With DFT-PBEsol, we obtain for CdAgBi (P63mc) a calculated density of 9.589 g/cc, an average distance from each atom to its closest neighbor of 2.861 Å, a unit-cell parameter a of 4.549 Å, a c of 8.297 Å and a mean Cd-site bond distance (CN = 14) of 3.503 Å. Calculations on PbB2HfSe6 (R-3) with MS-B86bl yield a calculated minimum direct band gap of 1.389 eV. Calculations on TeAsCl (P63mc) (+1.2% [1-100] uniaxial strain) with rVV10 yield a volume per atom of 27.8 Å³/atom. With DFT-r2SCAN, we obtain for MgAu2ZnGa (P3m1) a calculated density of 10.08 g/cc, an average distance from each atom to its closest neighbor of 2.558 Å, a unit-cell parameter a of 4.518 Å, a c of 5.157 Å and a mean Ga-site bond distance (CN = 11) of 2.923 Å. With DFT (LDA), we obtain for B4Al3Sb4As3 (R3m) (remark: doubtful: it includes the strain energy of another functional's geometry) an enthalpy of formation of 0.18 eV per atom. Calculations on SrMgSe2 (R-3m) ((0001)-plane biaxial strain: +0.5%) with SCAN yield a calculated energy gap of 2.81 eV. Calculations on Mg6IrAg2 (P-3m1) (using the Mg6IrRh2 cell parameters) with DFT-HSE06 yield a calculated energy gap of 0.00 eV. Calculations on alpha-quartz SiO2 with PBEsol+D3 yield a relative energy E_rel (reference: P41212 structure) of -20.32 meV/atom. Calculations on MgAgCu (P4/nmm) with DFT-PBEsol (remark: doubtful: it relaxed to a cell whose proportions differ from the given one's by over 8%) yield a bulk modulus B of 87 GPa. Calculations on dolomite-type Cd0.5Mg0.5CO3 with r2SCAN+D4 yield a lowest zone-centre optic mode frequency (negative when imaginary) of 135.4 1/cm, an ε_∞ (isotropic average) of 2.933, a directionally averaged long-wavelength refractive index of 1.713 and an optical birefringence (extraordinary minus ordinary) of -0.205. Calculations on Ir5Pt3 (P4/mmm) with DFT-PBEsol yield a lowest zone-centre optic mode frequency (negative when imaginary) of 51.46 1/cm. With DFT (LDA), we obtain for BeMg3SeTe2S (Cm) (remark: doubtful: it includes the strain energy of another functional's geometry) an enthalpy of formation of -0.85 eV per atom.